r2SCAN meta-GGA gives CePu2O6 in P-3m1, no. 164 a hole eff. mass (ab plane) of 4.8 mₑ and a hole effective mass along [001] of 1.9 mₑ.
r2SCAN meta-GGA gives LiRh3Sn5 in Pbcm, no. 57 an average Bader charge of Li of 0.86 e, an average Bader charge of Rh of -0.87 e and an average Bader charge of Sn of 0.35 e.
r2SCAN meta-GGA gives La7Ni16 in I-42m, no. 121 a shear modulus of 27.6 GPa, a Young's modulus E of 76.2 GPa, a Poisson's ratio σ of 0.38, a theoretical density of 8.36 g/cm³, a K of 106 GPa and an elastic anisotropy index Aᵁ of 0.60.
r²SCAN shifted to the HSE06 gap predicts that RbAg3S2 in C2/m has a RI (long-wavelength limit) of 2.54, an ε∞ of 6.44, a refractive index n (λ = 589 nm) of 2.70, a long-wavelength birefringence of 0.076, a Δn(589 nm) of 0.180 and a direct absorption edge (α = 1 μm⁻¹) of 1.26 eV.